DFT results

Calculations on the (100) surface of Ti3Pt (Pm-3n) with r2SCAN yield a r²SCAN adsorption energy of F of -2.503 eV.

Calculations on the (101) surface of Mg7Ta16VO48 (Fmmm) with r2SCAN yield a surface energy of 1.82 J/m2.

With r2SCAN+rVV10, we obtain for InYS<sub>2</sub> (R-3m) a density of 4.39 g/cm3, a ΔE vs. competing phases of 65 meV per atom and an atomization energy per atom of 4.91 eV/atom.

With PBEsol, we obtain for Cu<sub>3</sub>IrMg<sub>2</sub> (R-3m) a formation energy of -0.18 eV/atom.

With r2SCAN+rVV10, we obtain for the (11-20) surface of Tm2(CN2)3 (R-3c) a surface energy of 0.84 J/m2.

Calculations on Ni<sub>4</sub>Co<sub>3</sub>Hf<sub>2</sub> (C2/m) with r2SCAN yield a density of 11.33 g/cm3, a ΔE vs. competing phases of 17 meV per atom, an atomization energy per atom of 5.42 eV/atom and a D(E<sub>F</sub>) of 0.65 per eV per atom.

With r2SCAN, we obtain for a (1 0 0)-oriented surface of AlSr<sub>3</sub>O<sub>4</sub>F (I4/mcm) a surface energy of 1.14 J/m2.

Calculations on TiCuIn (Cmcm) with a learned potential, on slabs that it relaxed and DFT didn't yield a ⟨γ⟩_Wulff (MLIP-relaxed slabs, not DFT-relaxed) of 1.67 J/m2, an area fraction of the dominant facet family in the Wulff shape (MLIP-relaxed slabs, no DFT relaxation) of 49.1 %, an equilibrium morphology flatness from MLFF-optimised slabs without DFT re-optimisation of 1.1, an equilibrium crystal shape (ECS) elongation from MLFF-relaxed slabs without DFT relaxation of 1.06 and a sphericity of the equilibrium crystal shape from slabs relaxed with a machine-learning potential rather than DFT of 0.95.

With r2SCAN+rVV10, we obtain for Hf3TiO8 (I-42m) a Wulff shape elongation of 1, a flatness of the Wulff polyhedron of 1.13, a Wulff area ratio A<sub>hkl</sub>/A<sub>total</sub> for the dominant form of 39 %, a weighted surface energy of the Wulff shape of 1.75 J/m2, a 5 nm particle formation energy of -3.566 eV/atom and a Wadell sphericity of the Wulff polyhedron of 0.96.

With r2SCAN, we obtain for Sn<sub>3</sub>Au<sub>8</sub>Sr<sub>2</sub>Ba (C2/m) a total magnetic moment per atom of 0.00 μB/atom.

Calculations on Ga<sub>4</sub>Pd<sub>3</sub>Y<sub>2</sub> (Cmce) with r2SCAN yield a G-modulus of 22 GPa and a Young's modulus of 63 GPa.

With the study of adsorption in HSE06+D4 (starting from r2SCAN+rVV10's structures), we obtain for a (0 1 0)-oriented surface of arsenopyrite-type RuSbS a HSE06-D4 adsorption energy of CO of -2.19 eV.